Computed values

[PET-MAD-S 1.6 (machine-learned potential)] HfTaZr₂Si₄ (Pmmm): ΔE_f = -0.42 eV atom⁻¹
[GGA-PBEsol] Ru2GeSi (Pmn21): ΔE_f = -0.42 eV atom⁻¹
[AM05] Au3CdSn (P3m1) (remark: doubtful: it includes the strain energy of another functional's geometry): ΔE_f = -0.13 eV atom⁻¹
[SevenNet-l3i5 (machine-learned potential)] SnTiSi₂O₈ (I-4m2): ΔE_f = -2.41 eV atom⁻¹
[GGA-PBEsol] GeCO₄ (F-43m) (remark: doubtful: it includes the strain energy of another functional's geometry): ΔE_f = -1.01 eV atom⁻¹
[GGA-PBEsol] K₂ZrWO₆ (P4/mmm): ΔE_f = -2.53 eV atom⁻¹
[LAK] NiCoSi (Pnma) (remark: doubtful: it includes the strain energy of another functional's geometry): ΔE_f = -0.22 eV atom⁻¹
[GGA-PBEsol] In₃P₂As (Imm2) (remark: doubtful: it includes the strain energy of another functional's geometry): ΔE_f = -0.20 eV atom⁻¹
[PET-OMAD-S (machine-learned potential)] PbSnSbCl (Amm2): ΔE_f = -0.24 eV atom⁻¹
[r²SCAN] Ge₃Ga₂Te₆ (R3m) (remark: doubtful: it includes the strain energy of another functional's geometry): ΔE_f = -0.13 eV atom⁻¹
[GGA-PBE] GeSc₂SeTe₃ (Imm2): ΔE_f = -0.89 eV atom⁻¹
[PBE+U] Rb₂MgFe₃F₁₂ (C2/m): ΔE_f = -2.97 eV atom⁻¹